Computed values

GeSi5 (space group P-3m1) by PBEsol -> computed largest energy gap near the Fermi level 0.239 eV, computed energy of the lowest unoccupied state relative to the highest occupied state 0.239 eV
Cd8S4TeSe3 (space group P3m1) by PBE -> volume 28.7 Å³ per atom
AuCu(100) surface (space group Pmmn, orthorhombic), 4.2 Å thin film by PBEsol -> E_surf 1.49 J/m2
AlH3 (space group R-3c), (11-20) surface, 9.0 Å film by revPBE+D3(BJ) -> ionization energy 6.69 eV
WSiGe (space group Cmmm), (010) surface, 4.0 Å film by LDA -> E_surf 2.18 J/m2
CdHg2SeTe2 (space group P3m1, trigonal), neutral native Te interstitial, 24-atom supercell, referenced to the pure elements by PET-OMat-S (machine-learned potential) -> E_form 1.05 eV
Ge4TeSe3 (space group R3m, rhombohedral), P-on-Te substitution, on 1 of 4 sublattice sites by AM05 (remark: doubtful: it includes the strain energy of another functional's geometry) -> energy of substitution 0.29 eV
Si5C3 (space group Cm) by PBEsol -> volume 12.5 Å³ per atom
2H-AlP(11-20) surface, 17.4 Å thin film by LDA -> ionization energy 5.83 eV
3C-SiC(110) surface, H-passivated thin film, t = 4.6 Å by PBEsol+D3 (remark: doubtful: it includes the strain energy of another functional's geometry) -> surface formation energy with respect to the bulk and H2 molecules 0.018 J/m2
Cu (space group Fm-3m), (110) surface, 7.5 Å film by PBE -> work function φ 4.12 eV; vs experiment: work function = 4.5 eV (single crystal, (110) face, angle-resolved photoemission)
SnSiS2Se2, sheet by LDA (remark: doubtful) -> ionization energy 6.12 eV